We ran Stillinger-Weber (force field) on ordered Cd0.6Hg0.4Se (I-4m2) and found that its lowest zone-center optical phonon frequency (negative if imaginary) is 43.78 cm-1.
When TiSi2-type Al2Ru is calculated with PBEsol, the lowest zone-center optical phonon frequency (negative if imaginary) is 130.4 cm-1.
We ran PBEsol on Sc2Ni2Si (Immm) and found that its lowest zone-center optical phonon frequency (negative if imaginary) is 162.8 cm-1.
When intermetallic Fe2Ni3Cu (P4/mmm) is calculated with r2SCAN, the lowest zone-center optical phonon frequency (negative if imaginary) is 105.0 cm-1.